Simulation summary

At the ωB97X-D3(BJ) level, the bimolecular gas-phase exchange WH₃F₃ + BH₃ → WH₄F₂ + BH₂F shows a bond length r(W–F) (reactant 1, reacting bond) of 1.82 Å, a W–F Mayer bond order in the first reactant (reacting bond) of 1.13, a Hirshfeld partial charge on the W atom of the first reactant of 0.69 e, a reacting B-H bond distance in reactant 2 of 1.20 Å, a Mayer bond order (MBO) of the reactive B–H bond in the second reactant of 0.98 and a charge on the boron centre in the second reactant by Hirshfeld partitioning of 0.18 e.

At the ωB97M-V/C-PCM//B3LYP-D4 with no outer waters level, the aqueous [TiOCl₃(H₂O)₂]⁻,H⁺/[TiCl₃(OH)(H₂O)₂]⁻ couple (one e⁻) (remark: the same calculation in ωB97M-V/SMD missed its lab check) shows an E⁰ vs. standard hydrogen electrode of 0.24 V.

According to r2SCAN+rVV10, a gain peak (mostly the antisymmetric N-H stretch of weakly hydrogen-bonded NH2 bonded to Si) in the infrared difference spectrum (after less before, reacting groups only, field normal to the surface, 20 cm-1 line width) of the step N-H* + SiPh(OMe)3 → N-SiPh(OMe)2* + MeOH on β-Si3N4(0001) with 6.0 NH2 and 6.0 NH per nm² (1.5 nm² cell) (remark: not checked against measurements; the product may have lower forms) has a per-cell gain in infrared absorption intensity, given as that of one equally tall line of 13 km/mol.

At the GGA-PBEsol level, a single Rh adatom at a triangular-microfacet step edge (B step) on the (111) face of Pt (remark: the same calculation in r2SCAN+rVV10 missed its lab check on barriers; functionals disagree on its spin) shows an energy barrier for adatom hops across the upper terrace of 0.257 eV, a step-edge diffusion barrier (hopping along the step's foot) of 0.579 eV, a step-descent barrier by hopping, from the upper step edge of 0.742 eV, a step-edge (Ehrlich–Schwoebel) barrier for interlayer hopping, descent saddle minus terrace saddle of 0.291 eV, a step-edge exchange barrier for downward transport, referenced to the adatom at the upper edge of 0.573 eV and a step-edge (Ehrlich–Schwoebel) barrier for interlayer exchange, descent saddle minus terrace saddle of 0.122 eV.